DFT results

Formula	Space group	Method	Electron effective mass along a direction 5° from [111] [m0]	Electron effective mass at 34° from the normal to the bc plane [m0]
C12H10N2O5	No. 2	r2SCAN+rVV10	20	40